[r²SCAN] Gd7O12 in R-3: cell volume per atom = 14.7 Å³ per atom
[r2SCAN with HSE06 band edges] inverse spinel Ga2MgO4 in Imma, point defect O_i, in the growth limit that most favours this defect (remark: further charges may be stable): defect formation energy at mid-gap = 3.73 eV